bare InP(110), band of the C-H stretch of CH3 bonded to N (the lower in wavenumber of 2 such; one mode per cell) at the reacting site after the step SiMe3(NMe2) → SiMe3* + NMe2*, 1.5 nm² cell / r²SCAN+rVV10 (remark: the product may have lower forms) / ω_harm 2900 cm-1 / anharmonic wavenumber ν̃_anh (Morse approximation) 2768 cm-1 / harmonic wavenumber after deuteration (H → D) 2087 cm-1
bare beta-Si3N4 (0001), band of the N-C stretch of CH2 bonded to C and N (the 4th highest in wavenumber of 4 such; one mode per cell) at the reacting site after the step Hf(NEtMe)4 → Hf(NEtMe)3* + NEtMe*, 1.5 nm² cell / r²SCAN+rVV10 (remark: such values missed their lab check in r2SCAN+rVV10; the product may have lower forms) / ω_harm 825 cm-1 / harmonic wavenumber after deuteration (H → D) 700 cm-1
zinc blende Si0.5Ge0.5, (C_Si + Va_Si) complex, an ordered alloy, charge +1, Cs symmetry, local vibrational mode: the 2nd highest of 3 / r²SCAN (remark: the cell may be too small; may depend on the cell's size and k-points) / harmonic vibrational wavenumber 527 cm-1 / harmonic wavenumber ν̃ with the defect's carbon-12 atom replaced by carbon-13 508 cm-1
GaN(10-10) with all Ga on-top sites singly occupied by NH2 and all N on-top sites by H, band of the antisymmetric Si-C stretch of CH3 bonded to Si (mixed with the rock of CH3 bonded to Si; 2 modes per cell) at the reacting site after the step N-H* + SiMe3(NMe2) → N-SiMe3* + HNMe2, 1.0 nm² cell / PBEsol (remark: another conformer than in r2SCAN+rVV10; the product may have lower forms) / ω_harm (intensity-weighted mean) 667 cm-1
bare (111)-oriented Ir, band of the in-plane vibration of H bonded to three Ir (the higher in wavenumber of 2 such; one mode per cell) at the reacting site before the step NMe2* + H* → HNMe2 (earlier: HNMe2 dissociates at a bond to H), 1.0 nm² cell / rev-vdW-DF2 (remark: such values missed their lab check in r2SCAN+rVV10) / ω_harm 707 cm-1
H-terminated Si(100)-(2×1) (one H per dimer atom), band of the twist of CH2 bonded to two C (mixed with the rock of CH3 bonded to C; one mode per cell) at the reacting site after the step Si-H* + Ru(EtCp)(dmpd) → Si-Ru(EtCp)* + Hdmpd (dmpd = 2,4-dimethylpentadienyl), 1.2 nm² cell / rev-vdW-DF2 (remark: the product may have lower forms) / ω_harm 1241 cm-1
clean 2×1-reconstructed Ge(001) surface, band of the umbrella of GeH3 bonded to Ge (one mode per cell) at the reacting site after the step GeH4(g) → GeH3* + H* (at the two atoms of one dimer (bare Ge and bare Ge)), 2.6 nm² cell / rev-vdW-DF2 (remark: the product may have lower forms) / ω_harm 742 cm-1
2H-Se2W, (Cl_Se + O_Se) complex, 2H polytype, at the measured lattice, charge 0, Cs symmetry, local vibrational mode: the 2nd highest of 4 / r²SCAN / harmonic vibrational wavenumber 505 cm-1 / harmonic mode frequency ω (72-site supercell, Brillouin zone sampled at one point) 503 cm-1 / harmonic frequency ω with the defect oxygen atom labeled as ¹⁸O instead of ¹⁶O 478 cm-1
bare Mo(110), band of the umbrella of CH3 bonded to Al and Mo (one mode per cell) at the reacting site after the step AlHMe2 → AlMe2* + H*, 1.1 nm² cell / rev-vdW-DF2 (remark: such values missed their lab check in r2SCAN+rVV10; the product may have lower forms) / ω_harm 1181 cm-1
α-cristobalite SiO2(101) with 4.9 single silanols per nm², band of the O-H stretch of OH bonded to Hf (the 3rd highest in wavenumber of 3 such; one mode per cell) at the reacting site before the step Hf-O-H* + Ti(OMe)4 → Hf-O-Ti(OMe)3* + MeOH (earlier: HfCl4 binds at O-H and loses Cl as HCl, then H2O replaces the grafted group's Cl with OH, releasing HCl (three times)), 1.6 nm² cell / PBEsol (remark: such values missed their lab check in r2SCAN+rVV10) / ω_harm 3709 cm-1
zinc-blende GaAs (F-43m), Ga on As's site next to N on As's site, charge -2, Cs symmetry, local vibrational mode: the 2nd highest of 3 / PBEsol at r²SCAN's lattice / harmonic mode frequency ω (64-site supercell, Brillouin zone sampled at one point) 430 cm-1
AlN(10-10) with all Al on-top sites singly occupied by OH and all N on-top sites by H, band of the Al-O stretch of OH bonded to Al (mixed with the motion of the slab's own bonds; 2 modes per cell) at the reacting site after the step O-H* + SiMe3(NMe2) → O-SiMe3* + HNMe2, 0.9 nm² cell / r²SCAN+rVV10 (remark: the product may have lower forms) / ω_harm (intensity-weighted mean) 785 cm-1 / harmonic wavenumber after deuteration (H → D) 785 cm-1
HfO2(-111) (monoclinic, hydroxylated, terminal OH 2.3/nm², bridging OH 2.3/nm²), band of the Hf-O stretch of O bonded to two Hf (mixed with the antisymmetric Hf-O stretch of O bonded to four Hf; one mode per cell) at the reacting site after the step O-H* + Hf(OMe)4 → O-Hf(OMe)3* + MeOH, 1.3 nm² cell / PBEsol (remark: such values missed their lab check in r2SCAN+rVV10; the product may have lower forms) / ω_harm 530 cm-1
B1 MgO, (B_Mg + Sc_Mg) complex, charge 0, C1 symmetry, local vibrational mode: the 2nd highest of 2, an asymmetric O-B-O stretch / PBEsol at r²SCAN's lattice (remark: its lab check passed, but had no case like this) / harmonic vibrational wavenumber 772 cm-1
bare cubic bixbyite In2O3(111), band of the Hf-Cl stretch of Cl bonded to Hf (the lower in wavenumber of 2 such; one mode per cell) at the reacting site after the step HfCl4 → HfCl3* + Cl*, 1.8 nm² cell / r²SCAN+rVV10 (remark: such values missed their lab check in r2SCAN+rVV10; the product may have lower forms) / ω_harm 345 cm-1
ordered Hf0.5Zr0.5O2 (Pc), (N_O + Sc_Hf) complex, polar orthorhombic phase, Hf and Zr in alternate (001) planes, charge +3, at a 3-fold site of O, C1 symmetry, local vibrational mode: the highest of 2 / RPBE at r²SCAN's lattice (remark: its lab check passed, but had no case like this) / harmonic vibrational wavenumber 1080 cm-1
zinc blende CdTe, (Ag_Cd + Na_Cd) complex, charge 0, Cs symmetry, local vibrational mode: the highest of 4 found about its light atoms / PBEsol at r²SCAN's lattice (remark: may lie within the host's longitudinal optical band) / harmonic mode frequency ω (64-site supercell, Brillouin zone sampled at one point) 159 cm-1
zinc blende GaP, (Si_Ga + Te_P) complex, charge 0, C3v symmetry, local vibrational mode: the highest of 3, 2-fold degenerate / PBEsol at r²SCAN's lattice / harmonic mode frequency ω (64-site supercell, Brillouin zone sampled at one point) 441 cm-1
bare monoclinic ZrO2(-111), band of the rock of CH3 bonded to Si (mixed with the antisymmetric Si-C stretch of CH3 bonded to Si; the lower in wavenumber of 2 such; 2 modes per cell) at the reacting site after the step SiMe3(NMe2) → SiMe3* + NMe2*, 1.3 nm² cell / r²SCAN+rVV10 (remark: such values missed their lab check in r2SCAN+rVV10; the product may have lower forms) / ω_harm (intensity-weighted mean) 754 cm-1 / harmonic wavenumber after deuteration (H → D) 616 cm-1
bare (0001)-oriented Ru, band of the rock of CH3 bonded to C (the 3rd highest in wavenumber of 4 such; 2 modes per cell) at the reacting site before the step ZnEt* → Zn* + Et* (earlier: ZnEt2 dissociates at its bond to Et), 1.0 nm² cell / rev-vdW-DF2 (remark: such values missed their lab check in r2SCAN+rVV10) / ω_harm (intensity-weighted mean) 971 cm-1
surface-hydroxylated α-Al2O3(0001) with bridge-bonded OH at an areal density of 15.3 nm⁻², band of the rock of CH3 bonded to N (mixed with the bend of OH bonded to two Al; the 2nd highest in wavenumber of 3 such; 2 modes per cell) at the reacting site before the step O-H* + O-SiMe2(NMe2)* → (O)2SiMe2* + HNMe2 (earlier: SiMe2(NMe2)2 binds at O-H and loses NMe2 as HNMe2), 1.4 nm² cell / r²SCAN+rVV10 (remark: such values missed their lab check in r2SCAN+rVV10) / ω_harm (intensity-weighted mean) 1173 cm-1 / harmonic wavenumber after deuteration (H → D) 908 cm-1
amorphous InGaZnO4 with 6.9 OH per nm², loss peak (mostly the Si-H stretch of SiH3 bonded to O; the higher in wavenumber of 2 such) in the infrared difference spectrum (after less before, reacting groups only, field normal to the surface, 20 cm-1 line width) of the step O-H* + O-SiH3* → (O)2SiH2* + H2 (earlier: SiH3(NiPr2) binds at O-H and loses NiPr2 as HNiPr2), 1.2 nm² cell / r²SCAN+rVV10 (remark: such values missed their lab check in r2SCAN+rVV10; one small patch, and a learned potential made the glass; the product may have lower forms) / ω_harm 2234 cm-1
hydroxylated bixbyite Y2O3(111) surface with 3.1 bridging OH/nm², band of the bend of OH bonded to three Y (the lower in wavenumber of 2 such; one mode per cell) at the reacting site before the step O-H* + SiMe3(NMe2) → O-SiMe3* + HNMe2, 1.9 nm² cell / PBEsol (remark: such values missed their lab check in r2SCAN+rVV10) / ω_harm 464 cm-1
zircon-type O4SiZr, (La_Zr + H_i) complex, charge 0, C1 symmetry, local vibrational mode: the 3rd highest of 4, mostly of atoms other than the defect's H, in a phonon gap / r²SCAN (remark: its lab check passed, but had no case like this) / harmonic vibrational wavenumber 770 cm-1 / harmonic mode frequency ω (96-site supercell, Brillouin zone sampled at one point) 790 cm-1 / wavenumber ν̃ in the harmonic approximation for ²H on the defect's H site 755 cm-1